1. an isolated pair of neutral C and Cl atoms, lowest electronic state found, relative to the separate atoms: scalar-relativistic ωB97M-V (remark: not checked against measurements) potential energy of interaction with the atoms 0.1 Å apart 7738.3 eV, potential energy of interaction with the atoms 0.125 Å apart 5445.9 eV, potential energy of interaction with the atoms 0.15 Å apart 4038.4 eV, potential energy of interaction with the atoms 0.2 Å apart 2449.3 eV, potential energy of interaction with the atoms 0.25 Å apart 1585.5 eV, potential energy of interaction with the atoms 0.3 Å apart 1062.6 eV
2. wurtzite-structure GaN, single-domain (0001) epitaxial film, 0% in-plane biaxial strain: r²SCAN+rVV10 (remark: not checked against measurements) d33,f (clamped film, out-of-plane) 1.96 pm/V
3. bare GaP(110): HSE06//r²SCAN+rVV10 (remark: a thin slab's edges, which may be those of its other face) energy of the top of the valence band relative to the vacuum level -5.78 eV, CBM vs. vacuum -4.18 eV
4. Mo (Im-3m), solute Mn on the (110) surface, unreconstructed, with the step along [1-11], on the vicinal (5 4 -1) surface with terraces 11.5 Å wide, one Mn per 8.1 Å of step, with Mn in place of a top-layer Mo atom at the step's foot: DFT (PBEsol) Mn magnetic moment 2.0 Bohr magnetons
5. *WOCl → *WCl + *O on t-WSi2(112) (tetragonal phase, Si-terminated): rev-vdW-DF2 (remark: this method missed its lab check; a much lower path may exist) transition-state energy relative to the adsorbed reactant 1.27 eV
6. NH2/NH-terminated amorphous Si3N4 (4.3 NH2/nm², 4.3 NH/nm²), reaction N-H* + Hf(OtBu)4 → N-Hf(OtBu)3* + tBuOH (Hf(OtBu)4 = tetrakis(tert-butoxo)hafnium) at a full inhibitor layer of butanal (bound by butanal → C4H8O*; 0.9 per nm²), 1.16 nm² periodic slab, gas held at 10 Pa: transition-state theory on HSE06-D3(BJ)//r²SCAN+rVV10 (remark: not checked against measurements; an unconfirmed saddle; crowded by its periodic images; its edge-sharing tetrahedra may be unusually reactive; one patch of a glass that a learned potential made; the slab has a lower form; with estimated vibrations) activation energy for reaction out of the adsorbed state from the Arrhenius equation at 250 °C 0.61 eV, log10[k(250 °C)/s⁻¹] for the adsorbed precursor state reacting 4.0
7. rutile SnO2 (P42/mnm), vacancy of O, charge +1, spin 1/2, about C2v symmetry, nucleus: Sn with 6 O at 2.05 to 2.08 Å, 3.78 Å from the atom with the most spin, mean of 2 alike: DD-PBE0 on HSE06 geometries spin density integrated over the atom's Voronoi cell 0.002 electrons
8. H interstitial near the m-HfO2(001)/a-SiO2 interface, depth of 1.5 Å in amorphous SiO2 from interface 1, 1 O neighbor(s) in charge state +1, 1 Si neighbor(s) in charge state -1: hybrid DFT (HSE06) (remark: one site in one model; a metastable level; the H stays a proton, with its electrons on the stack's own atoms; this method missed its lab check) E_t − E_V (+1/0, m-HfO2) 5.27 eV, E_CBM(monoclinic HfO2) − ε(+1/0) 0.41 eV, defect level (+1/0) above E_V of a-SiO2 5.81 eV, E_C − E_t (+1/0, a-SiO2) 1.66 eV, E_t − E_V (0/-1, m-HfO2) 2.93 eV, E_CBM(monoclinic HfO2) − ε(0/-1) 2.75 eV
9. reaction Si(CH3)2(N(C(CH3)(NCH3))(CH3))* → Si(CH3)(N(C(CH3)(NCH3))(CH3))* + CH3* on Ir(111): harmonic transition-state theory on r²SCAN+rVV10//rev-vdW-DF2 (remark: the same calculation in rev-vdW-DF2 missed its lab check on barriers; only an estimate, as no saddle converged) decadic logarithm of the forward rate coefficient in s⁻¹ at 200 °C 8.6, decadic logarithm of the forward rate coefficient in s⁻¹ at 300 °C 9.3, decadic logarithm of the forward rate coefficient in s⁻¹ at 400 °C 9.7, log10 of the reverse reaction rate per site in s⁻¹ at unit coverages and 300 °C 3.3
10. an isolated pair of neutral Rh and Ba atoms, lowest electronic state found, relative to the separate atoms: scalar-relativistic CCSD(T) (remark: not checked against measurements) potential energy of interaction with the atoms 1.3 Å apart 63.24 eV, potential energy of interaction with the atoms 1.4 Å apart 38.07 eV, potential energy of interaction with the atoms 1.5 Å apart 22.08 eV, potential energy of interaction with the atoms 1.6 Å apart 11.89 eV, potential energy of interaction with the atoms 1.8 Å apart 1.467 eV
11. loss of one H atom from adsorbed HCOOH to the Rh(111) surface, leaving HCOO* and H*, at a carbon precoverage of 4.0 atoms per nm², cell cross-section 1.01 nm^2: RPBE//rev-vdW-DF2 (remark: not checked against measurements) Δ_rE for separately adsorbed species -0.04 eV
12. HNMe2 adsorbed on bare Ge(100), with buckled dimers (p(2×2)), coverage 0.78 per nm², intact: RPA+rSE@PBEsol//r²SCAN+rVV10 (remark: this method missed its lab check) ΔE_ads (negative means binding) -1.57 eV
13. TiN(100) clean surface, reaction SiH(NMe2)3 → SiH(NMe2)2* + NMe2* (dissociative adsorption), periodic surface cell, 1.16 nm²: rev-vdW-DF2//r²SCAN+rVV10 (remark: not checked against measurements; its electronic state is in doubt) adsorption energy before reaction (negative if bound) -1.05 eV, E(product) − E(separated reactants) -0.89 eV, energy of the product at the best site found, relative to the separated reactants -1.16 eV
14. a-SiN:H with 20 at.% H (Si44N62H26 model), reaction Si-H + H2 → Si-H + H2 of one molecule with one Si-H bond, single site chosen for low TS energy, bond length: 1.49 Å, attacked Si coordination: 1 H + 3 N, leaving H coordination: 1 Si: r²SCAN+rVV10 (remark: the glass is a bond-switching model) zero-point contribution to the precursor-state energy (referenced to the gas-phase molecule and pristine glass) 0.11 eV
15. post-reaction complex of the abstraction ZrF4 + SiH3 → ZrF3 + SiH3F in the gas phase, doublet state: ωB97X-D3(BJ) distance between the Zr and F atoms whose bond is broken in the reaction 2.38 angstrom, Mayer bond order (MBO) of the Zr–F bond cleaved during the reaction 0.16, distance between the Si and F atoms that become bonded in the reaction 1.66 angstrom, silicon-fluorine bond order from Mayer analysis for the bond that the reaction forms 0.85
16. bare C54-TiSi2(001) versus amorphous SiO2 with 4.1 OH per nm², initial uptake of MoCl5 after the inhibitor bis(dimethylamino)dimethylsilane (100 Pa; a layer with a one-molecule gap in each cell wherever it stays), precursor at 10 Pa: transition-state theory on rev-vdW-DF2//r²SCAN+rVV10 (no better than guessing on published processes) (remark: this method missed its lab check on sticking probabilities; first steps on ideal surfaces, not a film's selectivity; one patch of a glass that a learned potential made; the slab has a lower form; this approach missed its lab check on selectivity) orders of magnitude in uptake-rate ratio, TiSi2(001) over SiO2, at 250 °C 6.9
17. clean Cu(111), Hf(NO3)4 adsorbed on a full inhibitor layer of butanethiol (bound by BuSH → C4H9S* + ½ H2; 6.1 per nm²), simulation cell cross-section 1.48 nm²: optB88-vdW//r²SCAN+rVV10 (remark: not checked against measurements) adsorption energy for molecular (undissociated) adsorption, negative if favorable -0.90 eV
18. amorphous InGaZnO4 generated with a cooling rate of 3 K/ps, mean spectrum of 8 random O atoms, defect-free, melt-quenched sample 4, broadened by 1 eV, energy scale aligned to the experimental peak of ZnO: r²SCAN with a full core hole (remark: such values missed their lab check; a learned potential made the glass) oxygen K-edge XAS onset (0.25 Mb cross-section threshold) 532.20 eV, intensity-weighted mean energy of the O K-edge absorption (528–548 eV) 538.55 eV, O K-edge absorption peak energy (single peak) 534.3 eV
19. AlH(CH3)F adsorbed on Al-terminated Al3Ta(110): detailed balance with unit sticking on r²SCAN+rVV10//rev-vdW-DF2 (remark: the same calculation in rev-vdW-DF2 missed its lab check on binding energies) log10 k_des (s⁻¹) at 200 °C -6.0, log10 k_des (s⁻¹) at 300 °C -1.8, log10 k_des (s⁻¹) at 400 °C 1.1
20. sublimation 2 Pr(C2H12B2N)3(s) → Pr2B12C12H72N6(g) (C2H12B2N has SMILES [BH3-][N+]([BH3-])(C)C), chain structure, P21/c, Z = 4 (primitive cell): rev-vdW-DF2 (remark: this method missed its lab check on differences between like compounds; this functional's sublimation energies depend on the pseudopotentials) vibrationless sublimation energy Δ_subE at 0 K 198.4 kJ mol⁻¹, enthalpy of sublimation at 298 K, estimated as the static sublimation energy minus 2RT 193.5 kJ mol⁻¹
21. amorphous GaZnO_x (Ga/Zn = 1/5), Ga atom (bonded to 4 O at 1.80 to 1.87 Å) (the higher in coupling of 2 such), no defects, quench #1: r²SCAN with semicore states (remark: such values missed their lab check; a learned potential made the glass) C_Q(⁷¹Ga) 17.2 MHz
22. a-Al3O3N, one Ar atom, in one cell's bottleneck window, ringed by 7 Al, 2 N and 5 O, centered 0.81 Å from the nearest glass atom before guest insertion, minimum Ar–Al separation 2.39 Å: rev-vdW-DF2 on r²SCAN+rVV10 geometries (remark: not checked against measurements; a learned potential made the glass; bonds of the glass change; a lower path may be missing) overall permeation barrier along the optimal minimum-energy path (MEP) through the glass, referenced to the isolated gas species 5.18 eV, diffusion activation energy E_D (maximum along the most favourable pathway through the glass, measured from the most stable site) 4.03 eV
23. diamond cubic Si (Fd-3m), In on Si's site next to interstitial O, charge 0, Cs symmetry, local vibrational mode: the highest of 2, an asymmetric Si-O-Si stretch: DFT (r2SCAN) harmonic frequency 1071 cm⁻¹, harmonic frequency calculated in the 64-atom host supercell with one k-point 1054 cm⁻¹, harmonic vibrational frequency with ¹⁸O substituted for ¹⁶O at the defect O atom 1023 cm⁻¹
24. a-InGaZnO (In:Ga:Zn = 1:1:4), H atom (neighbours Ga at 1.77 Å (which has 3 O), Ga at 1.91 Å (3 O), Zn at 1.98 Å (4 O); nearest O at 2.75 and 2.80 Å) at an O vacancy holding two H (charge +2; as one H on metal and a hydroxyl; the missing O was bonded to 2 Ga and 1 Zn; nearest metals Ga at 1.8 Å, Zn at 1.9 Å, Ga at 2.0 Å, Ga at 3.2 Å and Ga at 3.4 Å): LAK on r²SCAN geometries (remark: such values missed their lab check, which had only other elements; a learned potential made the glass; the sign means little, as η is near 1) electric quadrupole coupling constant C_Q of the ²H nucleus -0.041 MHz, η_Q 0.91